## tetragonal HfO2, F interstitial (F(i))
r2SCAN results
shortest F–Hf separation, defect charge +3: 2.01 Å